Calculated properties

tetragonal Ag$_2$NiZn$_5$(100) surface [I4/mmm], 4.0 Å slab by r2SCAN => mean nearest-neighbour (NN) spacing 2.516 Å, slab thickness d between the centres of the outermost atoms 2.586 Å, shortest nearest-neighbor distance 2.408 Å
orthorhombic Al$_2$MnO$_8$W(100) surface [Cmmm], 9.3 Å slab by HISS => magnetic moment 0.25 μB per atom